DFT results

Ga<sub>3</sub>RuZn<sub>2</sub> in R-3m, rhombohedral
functional: mBEEF
remark: doubtful: it includes the strain energy of another functional's geometry
formation energy: -0.09 eV/atom

PbSi<sub>8</sub>C in R3m, rhombohedral
functional: r2SCAN+SOC
calculated band gap: 0.00 eV

Sn<sub>2</sub>SrBaS<sub>6</sub> in Amm2, orthorhombic
functional: r²SCAN
volume: 24.0 Å³/atom

Rb<sub>4</sub>SeTe in R-3m, rhombohedral, -1.2% (11-20) biaxial strain
functional: GW (G₀W₀@r2SCAN)
calculated band gap: 3.37 eV

Sn<sub>3</sub>NbS<sub>8</sub> in P-3m1, trigonal, at p = 1 GPa
functional: r2SCAN+D3(BJ)
volume: 21.9 Å³/atom

BSi<sub>2</sub>As in I-42d, tetragonal, -0.75% (001) biaxial strain
functional: evGW0@r2SCAN
calculated band gap: 0.66 eV

InGaSc2N4 in R3m, on the lattice of InGaAl2N4
functional: HSE
calculated smallest direct gap: 2.966 eV

SrLa2 in I4/mmm
functional: r²SCAN
formation energy: 0.07 eV/atom

SrLaPt4 in C2/m
functional: GGA-PBEsol
volume: 22.7 Å³/atom

Al<sub>3</sub>PdRh<sub>2</sub> in P4/mmm, tetragonal
functional: r²SCAN
resistivity from phonons at 300 K (in the basal plane): 12.81 μΩ cm
resistivity from phonons at 300 K (along c): 6.739 μΩ cm
electron-phonon coupling constant λ: 0.303
electrons' mean free path at 300 K: 21.67 nm

K4SiGeAs4 in I222
functional: SevenNet-0 (machine-learned potential)
formation energy: -0.45 eV/atom

SiSn in P-6m2, hexagonal, -2% (0001) biaxial strain
functional: WC
energy relative to the unstrained cell: 10.47 meV/atom
mean in-plane stress, positive in tension: -3.180 GPa

Pb<sub>2</sub>ZnMgBr<sub>8</sub> in C2/m, monoclinic, uniaxial [010] strain of -1.5%
functional: rVV10
lowest optical phonon at the zone centre (negative if imaginary): 27.71 cm⁻¹

Ba2HfSe4 in I4/mmm, +0.5% biaxial strain in the (001) plane
functional: r²SCAN
lowest optical phonon at the zone centre (negative if imaginary): 30.96 cm⁻¹

BiSO<sub>3</sub>F in P2<sub>1</sub>/m, monoclinic
functional: SevenNet-0 (machine-learned potential)
formation energy: -1.55 eV/atom

PdKCsCl<sub>4</sub> in Pmmm, orthorhombic, +1.5% (001) biaxial strain
functional: LDA
energy relative to the unstrained cell: 1.438 meV/atom
mean in-plane stress, positive in tension: 0.511 GPa